{"formula": "tetragonal intermetallic Mg₂Zr", "sg": "No. 139", "xc": "DFT-r2SCAN", "density ρ [g/cm^3]": 3.40, "E_coh per atom [eV/atom]": 3.03, "total DOS at the Fermi energy [per eV per atom]": 0.532}
{"formula": "Ba3Mn2Cu4As2Te4", "sg": "I4/mmm", "case": "(109) surface", "xc": "r2SCAN+rVV10", "surface energy per unit area [J m-2]": 0.53}
{"formula": "monoclinic Al₂NbO₅ (aluminum niobium oxide)", "sg": "No. 14", "xc": "DFT-r2SCAN", "computed VBM–CBM gap [eV]": 0.20}
{"formula": "orthorhombic Co₃GaGe₃ (cobalt gallium germanide)", "sg": "No. 22", "xc": "DFT-r2SCAN", "magnetic moment [μB per atom]": 0.00}
{"formula": "rhombohedral Sr₂NiO₄ (strontium nickel oxide)", "sg": "No. 155", "xc": "r2SCAN+U", "computed VBM–CBM gap [eV]": 0.00}
{"formula": "rhombohedral Zr₆MnRu₃Zn₂O₂(022̄1) slab", "sg": "No. 166", "xc": "DFT-r2SCAN", "surface energy per unit area [J m-2]": 1.97}
{"formula": "monoclinic Re(NH₃)₂O(OH)₂·2H₂O", "sg": "No. 5", "xc": "HSE06+D3", "remark": "the magnetic order is undecided", "largest local moment [μB]": 1.19, "spontaneous magnetization [T]": 0.00}
{"formula": "tetragonal MoGeBi", "sg": "No. 139", "xc": "r2SCAN+rVV10", "volume per atom [Å³ per atom]": 21.6}
{"formula": "ZnBe2Se3", "sg": "P42/mmc", "xc": "r2SCAN+rVV10", "magnetic moment [μB per atom]": 0.00}
{"formula": "tetragonal intermetallic Fe₃Ni(3 1 1) slab", "sg": "No. 123", "xc": "DFT-r2SCAN", "surface energy per unit area [J m-2]": 2.53}
{"formula": "CaGeO4", "sg": "P1", "xc": "DFT-r2SCAN", "volume per atom [Å³ per atom]": 14.2}
{"formula": "LiTiFeGa", "sg": "F-43m", "case": "double counting: fixed, bands: r2scan, kelvin: 600", "xc": "r2SCAN+DMFT at 600 K with a fixed double counting", "magnetic-ion PDOS normalized to the total DOS at the poorer DMFT gap edge (0 when the gap is absent or determined by a wide band) [%]": 0.00}
{"formula": "trigonal Li₅MgSbTe₂", "sg": "No. 156", "xc": "r2SCAN+rVV10", "shear modulus μ [GPa]": 23, "Young's modulus E [GPa]": 54}
{"formula": "monoclinic Mg₂Sc₂Te₅ (magnesium scandium telluride)", "sg": "No. 12", "xc": "DFT-r2SCAN", "density ρ [g/cm^3]": 5.00, "decomposition energy (negative if stable) [meV per atom]": 20, "E_coh per atom [eV/atom]": 3.79}
{"formula": "cubic Sr₂Ru₂O₇ (strontium ruthenium oxide)", "sg": "No. 227", "xc": "DFT-r2SCAN", "bulk modulus B0 [GPa]": 162}
{"formula": "tetragonal hafnium sesquioxide", "sg": "No. 115", "xc": "DFT-r2SCAN", "bulk modulus B0 [GPa]": 260}
{"formula": "Ti2Ni3As4", "sg": "P21/m", "xc": "r2SCAN+rVV10", "density ρ [g/cm^3]": 7.19, "decomposition energy (negative if stable) [meV per atom]": 55, "E_coh per atom [eV/atom]": 4.72, "total DOS at the Fermi energy [per eV per atom]": 0.59}
{"formula": "SrAlO2F", "sg": "P21/m", "xc": "DFT-r2SCAN", "formation energy [eV/atom]": -3.52}
{"formula": "monoclinic intermetallic Ni₆Ir", "sg": "No. 5", "xc": "DFT-r2SCAN", "magnetic moment [μB per atom]": 0.76}
{"formula": "Sr2LuMn2FeO9", "sg": "Pnma", "xc": "r2SCAN+U", "remark": "the magnetic order is undecided", "largest local moment [μB]": 3.72, "spontaneous magnetization [T]": 0.76, "spin polarization ratio at the Fermi energy (absolute value) [%]": 100, "energetic preference for ferromagnetism over the lowest-lying alternative ordering [meV per magnetic atom]": 3}
{"formula": "orthorhombic BaNiH₄ (barium nickel hydride)", "sg": "No. 63", "xc": "DFT-r2SCAN", "magnetic moment [μB per atom]": 0.00}
{"formula": "tetragonal lithium orthophosphate", "sg": "No. 121", "xc": "G0W0 with the Bethe-Salpeter equation (from r2SCAN)", "lowest direct excitonic transition energy from G₀W₀ and the Bethe–Salpeter equation [eV]": 8.91, "computed exciton binding energy included in the optical gap [eV]": 1.54}
{"formula": "orthorhombic La₂NiInO₆ (lanthanum nickel indium oxide)", "sg": "No. 26", "xc": "r2SCAN+U", "computed VBM–CBM gap [eV]": 0.00}
{"formula": "cubic intermetallic Sc₂Re", "sg": "No. 227", "xc": "DFT-r2SCAN", "remark": "the magnetic order is undecided", "magnetic moment [μB per atom]": 0.04}
{"formula": "orthorhombic intermetallic LaPdCu₂", "sg": "No. 62", "xc": "r2SCAN+rVV10", "formation energy [eV/atom]": -0.36}
{"formula": "HfMo2O5", "sg": "Cc", "xc": "DFT-r2SCAN", "density ρ [g/cm^3]": 8.14, "decomposition energy (negative if stable) [meV per atom]": 102, "E_coh per atom [eV/atom]": 6.49, "total DOS at the Fermi energy [per eV per atom]": 0.14}
{"formula": "RbNaCoMnSe3", "sg": "C2/c", "xc": "DFT-r2SCAN", "density ρ [g/cm^3]": 3.91, "decomposition energy (negative if stable) [meV per atom]": 58, "E_coh per atom [eV/atom]": 3.42}
{"formula": "cubic V₂Tc₈Mn₆Ru₈AlSi₇", "sg": "No. 225", "xc": "DFT-r2SCAN", "bulk modulus B0 [GPa]": 258}
{"formula": "tetragonal LiMgMn₂Ge₂ (lithium magnesium manganese germanide)", "sg": "No. 99", "xc": "DFT-r2SCAN", "volume per atom [Å³ per atom]": 17.1}
{"formula": "orthorhombic SrMg₂Ge (strontium magnesium germanide)", "sg": "No. 62", "xc": "DFT-r2SCAN", "formation energy [eV/atom]": -0.27}
{"formula": "triclinic BaCo₂GeO₆", "sg": "No. 2", "xc": "r2SCAN+U", "density ρ [g/cm^3]": 5.62, "decomposition energy (negative if stable) [meV per atom]": 44}
{"formula": "tetragonal zirconium(IV) oxide", "sg": "No. 139", "experiment": "ZrO2 (α, monoclinic, P21/c): formation enthalpy -263.04 kcal/mol (single crystal, 298.15 K)", "xc": "DFT-r2SCAN", "formation energy [eV/atom]": -3.58}